## AgSn (P4mm)
PBEsol+D3(BJ) results
theoretical band gap: 0.00 eV

## C₂H₄S₂ (Pna2₁, No. 33), under 4.5 GPa pressure
HSE06+D3 results
theoretical band gap: 2.64 eV

## Hf-Zr-In compound HfZr₆In (Amm2, No. 38), +1.6% uniaxial strain parallel to [001]
hybrid DFT (HSE06) results
theoretical band gap: 0.00 eV

## WPt4 (I4/m), +2.4% biaxial strain in the (110) plane, other dimensions held
DFT (LDA) results
theoretical band gap: 0.00 eV